an O vacancy with added N near the interface of amorphous Al2O3 on bixbyite In2O3(001), 5.2 Å into the amorphous Al2O3 from interface 1 by HISS (remark: one site in one model; a metastable level in HSE06; the same calculation in HSE06 missed its lab check) => ε(0/-1) − E$_{VBM}$ of bixbyite In$_{2}$O$_{3}$ 3.08 eV